Computed values

- AuHf (space group P4/nmm): rMS-RPBEl DOS near EF (about ±0.2 eV) 0.487 states/eV per atom, Fermi velocity averaged over the Fermi surface 5.063 10⁵ m/s
- Pb3S2Te (space group P-1), I substituting for Te, 1 in 4: r²SCAN (remark: doubtful) ΔE_sub 0.21 eV
- Mo2V2S3Te5 (space group P3m1), neutral Va_Te defect (site 5 of 5), 36-site supercell: HSE06 DOS near EF (about ±0.4 eV) 0.093 states/eV per atom, spin polarization near EF 33.62 %, M_tot per cell 8.02 μ_B, highest spin magnetic moment among all atomic sites 1.794 μ_B
- LaRh2B2N (space group I4/mmm), (100) facet, 5.8 Å thick: MS0 work function Φ 3.83 eV
- Ta3V2C5 (space group C2/m), (100) facet, 8.9 Å thick: PET-OMAD-S (machine-learned potential) specific surface energy 3.51 J/m²
- La3Co2Ni4 (space group C2/m), (010) facet, 5.9 Å thick: r²SCAN work function Φ 3.18 eV
- Sc2Pd5Al (space group Pbam): HSEsol DOS near EF (about ±0.4 eV) 0.420 states/eV per atom
- Nb2W2S5Te3 (space group P3m1), neutral S_Te defect (site 2 of 3), 36-site supercell, all Δμ = 0 relative to the elemental phases: optB88-vdW (remark: doubtful: it includes the strain energy of another functional's geometry) E_f -1.94 eV
- MgTiPt6 (space group P4/mmm): SOGGA DOS near EF (about ±0.4 eV) 0.554 states/eV per atom
- MgHf2Ni9 (space group P4/mmm), Ti_Hf defect, 1 out of 8: PBEsol DOS near EF (about ±0.4 eV) 0.877 states/eV per atom, spin polarization near EF -19.72 %, M_tot per cell 4.165 μ_B, highest spin magnetic moment among all atomic sites 0.347 μ_B
- ordered In0.5Ga0.5Se (space group Pmm2), nanosheet, 2-layer-thick film: r2SCAN+D3(BJ) ionization energy 5.80 eV
- Cd6Se5Te (space group P31m): bond-order (force field) cell volume per atom 28.5 Å³ per atom
- YAgOSe (space group R-3m): HISS theoretical minimum direct band gap 2.050 eV, directionally averaged hole effective mass (harmonic mean) 0.728 m0
- 1T-PdSe2, (11-20) facet, 7.5 Å thick: LDA DOS near EF (about ±0.2 eV) 0.456 states/eV per atom
- K2Li3AgV2O8 (space group P-4): optB88-vdW (remark: doubtful: it includes the strain energy of another functional's geometry) enthalpy of formation -2.40 eV atom⁻¹
- ordered Pt2Al2.5In0.5 (space group Cm): r²SCAN cell volume per atom 16.6 Å³ per atom
- AuSbOS (space group P21), neutral v_S defect (3-fold site), 32-site supercell: HSE06 theoretical largest Eg near the Fermi energy 2.124 eV, theoretical energy gap between occupied and unoccupied states 2.124 eV
- AgF2H (space group R-3m), (11-20) facet, 3.7 Å thick: HSE06@PBE theoretical energy band gap 4.49 eV
- MgIrP (space group P21/c): PBEsol enthalpy of formation -0.64 eV atom⁻¹
- ε-FeSi (space group P213), Ni substituting for Fe, 1 in 16: PET-OMat-S (machine-learned potential) ΔE_sub -0.03 eV
- Nb2Mo3 (space group P4/mmm): HSE06 DOS near EF (about ±0.2 eV) 0.506 states/eV per atom
- TiZnIn2 (space group P4/mmm), Cu substituting for Zn, 1 in 8: MACE-MPA-0 (machine-learned potential) ΔE_sub 0.00 eV
- Sc5GeTe4 (space group I4/m), (100) facet, 9.1 Å thick: HSE12s+SOC DOS near EF (about ±0.2 eV) 0.489 states/eV per atom
- Pt3SSe2Te3 (space group Cm): v2-sregTM DOS near EF (about ±0.4 eV) 0.302 states/eV per atom
- WMoS3Se (space group C2/m), nanosheet, 3-layer-thick film: HSEsol theoretical minimum direct band gap 1.950 eV, directionally averaged hole effective mass (harmonic mean) 0.766 m0
- ordered ZrS1.5Se0.5 (space group C2/m), nanosheet, 1 layer thick: r2SCAN+D3(BJ) enthalpy of formation -1.72 eV atom⁻¹
- NbMnCoGa (space group F-43m), (110) surface, 6.2 Å film: HSE06 magnetic moment 1.10 Bohr magnetons per atom
- Y8CSe3S4 (space group R-3m), neutral Se vacancy, 32-atom cell, from the pure elements: LDA (remark: doubtful: it includes the strain energy of another functional's geometry) E_f 4.26 eV
- NbW5Mo4 (space group P4/mmm), (110) facet, 6.7 Å thick: r²SCAN DOS near EF (about ±0.2 eV) 0.907 states/eV per atom
- Mg2Cd3S4Se (space group R3m), (11-20) facet, 4.1 Å thick: PBEsol specific surface energy 0.40 J/m²
- InSn5O3F3Br3 (space group P1), two solute atoms far from each other: r²SCAN (remark: doubtful: it includes the strain energy of another functional's geometry) defect–defect interaction energy (negative if attractive) -0.615 eV
- ZrNbV4 (space group F-43m), Sc substituting for Zr, 1 in 4: LAK (remark: doubtful: it includes the strain energy of another functional's geometry) ΔE_sub 0.81 eV